Computed values

Crystal & Space group & System & Theory & Result \\
\hline
BaSn$_{3}$ & P6$_{3}$/mmc, #194 & (0001) surface plane, film thickness 5.4 Å & PBE+D3(BJ) & surface energy per unit area 0.56 J/m2 \\
KNaI$_{2}$ & R$\bar{3}$m, #166 & (11$\bar{2}$0) surface plane, film thickness 4.7 Å & HSEsol & calculated E$_{gap}$ 4.61 eV \\
cinnabar-type mercury selenide & P3$_{1}$21, #152 & (10$\bar{1}$0) surface plane, film thickness 6.2 Å & HSE06@PBE & electron affinity χ 4.30 eV \\
sodium lutetium sulfide & R$\bar{3}$m, #166 & (11$\bar{2}$0) surface plane, film thickness 3.8 Å & DFT-LDA & VBM depth below vacuum 5.94 eV \\